At the r2SCAN level, La4RhSi [C2/c] shows an ε′(633 nm) of -0.56 and an imaginary dielectric function ε_2(633 nm) of 21.